Simulation summary

compound & symmetry & case & theory & remark & result \\
\hline
In₂O₃(111) (bixbyite, hydroxylated, bridging OH: 3.4 nm⁻²) & - & surface In atom (bonded to 5 O; 1.5 Å below the adsorbate-free surface's top heavy atom) beside the adsorbed product of the step O-H* + AlCl3 → O-AlCl2* + HCl, θ = 0.56 nm⁻² & PBEsol ΔSCF on r2SCAN+rVV10 geometries & its lab check passed, but had no case like this; the product may have lower forms & indium 3d5/2 core-electron binding energy shift (ΔCEBE) from the same level in the substrate 0.50 eV \\
monoclinic HfO2 & P21/c & W on Hf's site next to a vacancy of Hf, net spin 2 μB at charge +2 and 1 μB at charge +1 & r²SCAN & the same atoms are lower as another defect; the pair isn't bound at some charges; such energies were too low in their lab check & vertical photoluminescence energy for electron capture at charge +2 2.99 eV \\
wurtzite AlN & P63mc & Sc on Al's site next to a vacancy of Al, charge 0, spin 3/2, about Cs symmetry, nucleus: Al with 4 N at 1.87 to 1.89 Å, 1.87 Å from the atom with the most spin, mean of 2 alike, the higher in isotropic coupling's size of 2 such & HSE06 & the isotropic part lacks core polarization & ²⁷Al principal hyperfine constant Aii (smallest in magnitude) -8.37 MHz; intermediate-magnitude principal value of the ²⁷Al hyperfine tensor -9.35 MHz; ²⁷Al principal hyperfine constant Aii (largest in magnitude) -9.49 MHz \\
α-GaN & - & Ca replacing Ga next to Li replacing Ga, charge -2, spin 1/2, about Cs symmetry, nucleus: N with 3 Ga at 1.88 to 1.89 Å and 1 Li at 2.00 Å, 3.11 Å from the atom with the most spin, mean of 2 alike & r2SCAN on HSE06 geometries & - & quadrupolar coupling constant CQ for nitrogen-14 -2.08 MHz; local spin population from Voronoi analysis 0.029 electrons \\
Ti₅Si₃ & #193 & solute Ga atoms, rich limits from the elemental reference phases or the onset of spontaneous vacancy formation, neglecting secondary compound phases & optB86b-vdW on r2SCAN geometries & not checked against measurements & Ti-rich equilibrium activation enthalpy of interstitial diffusion, with its most stable site as the zero of energy 3.47 eV; Si-rich equilibrium activation enthalpy of interstitial diffusion, with its most stable site as the zero of energy 1.90 eV \\
TiN(001)/a-HfO₂/TiN(001) MIM structure & - & Hf atom (bonded to 1 H at 1.99 Å, 5 O at 2.07 to 2.31 Å and 1 N at 2.34 Å; bonded to the added H; 2.4 Å into the amorphous HfO2 from the electrode's outer plane) at interstitial H (1.6 Å into the amorphous HfO2 from the electrode's outer plane) in a stack & LAK ΔSCF on r2SCAN geometries & atoms' shifts narrowly missed their lab check; one small model of the interface; the stack has a lower, rebuilt form; includes a wider rearrangement of the stack; atoms move off their sites; a final state screened by an electron from the metal, up to 1 eV under the poorly screened one; the oxide's binding energies are probably too high & Hf 4f binding energy relative to gas-phase HfF₄ (solid referenced to the Fermi level, gas to the vacuum level) -8.21 eV \\
bare, unpassivated (100) TiN & - & surface Ti atom (bonded to 5 N, and to Ga of the adsorbate; 0.1 Å below the adsorbate-free surface's top heavy atom) beside intact adsorbed GaCl3, θ = 0.86 nm⁻² & RPBE ΔSCF on r2SCAN+rVV10 geometries & its lab check passed, but had no case like this; partly dissociated, with a bond stretched by over 18%; its calibration, in a metal, may not carry over; at best metastable, as a reacted form is lower & Ti 2p3/2 core-level binding energy relative to EF (calibrated against one experimental peak) 454.85 eV \\
(101) surface of α-cristobalite SiO₂ with 4.9 Q³ silanols/nm² & - & band of the bend of OH bonded to Si (mixed with the bend of OH bonded to Ru and Si; the higher in wavenumber of 2 such; one mode per cell) at the reacting site after the step O-Ru(C5H5)* + H2O → O-Ru(OH)* + CpH (earlier: RuCp2 binds at O-H and loses Cp as CpH), computational cell 1.6 nm² in area & r2SCAN+rVV10 & such values missed their lab check in r2SCAN+rVV10; the product may have lower forms & harmonic normal-mode frequency 962 cm⁻¹ \\
amorphous Ga-Zn oxide (Ga:Zn = 1:1) & - & Zn atom (bonded to 4 O; 2.78 Å from the defect) at an O vacancy (charge 0; the missing O was bonded to 2 Ga and 1 Zn; nearest metals Ga at 1.2 Å, Ga at 1.6 Å, Zn at 2.1 Å, Zn at 2.8 Å and Ga at 3.2 Å) & r²SCAN & not checked against measurements; a learned potential made the glass; with the core hole its sign may differ & Zn 1s XPS binding energy shift (initial-state approximation) referenced to the mean of all Zn sites in the defect-free film 0.57 eV; initial-state Zn 1s core-level shift (CLS) from the same atom's binding energy in the pristine structure 0.14 eV \\
Ag & #225 & B in an interstitial site at the coherent twin boundary with (111) twin plane & RPBE on rescaled r2SCAN geometries (VASP) & not checked against measurements & minimum segregation energy over the fault sites (E_seg < 0 when bound) -0.043 eV \\
Ga7AlAs8 & F-43m & W on Ga's site, an ordered alloy, on the 4a site with 4 As neighbours at a mean 2.46 Å & DD-RSH-CAM & - & maximum stable charge state, q_max 1 e; lowest thermodynamically stable charge state -1 e \\
transition state of the gas-phase abstraction Ru(chd)(CO)3 + O → Ru(cyclo[CH2CHCHCHCHCH])(CO)3 + OH & - & triplet path; chd: 1,3-cyclohexadiene & ωB97X-D3(BJ) & - & absolute frequency of the imaginary mode 1664 cm⁻¹; additional inter-reactant Ru–O bond distance 1.99 Å; Ru-O Mayer bond order (extra bond between the reactants) 0.86; overall charge on the first reactant's atoms by Hirshfeld (stockholder) partitioning 0.35 e; α minus β electron population on the first reactant's atoms 1.33 \\